DFT results

r2SCAN+DMFT at 600 K with a fixed double counting run on Sr₂Fe₂Si₂C [C2/m, No. 12] finished: magnetic-ion character at the poorer band edge in DMFT, set to 0 if gapless or if a wide band determines the gap = 0.00 %, DMFT lasting moment m averaged over the Fe sites = 0.15 μ_B
QSGW run on Pd2P2O7 [C2/c] finished: theoretical bandgap = 5.01 eV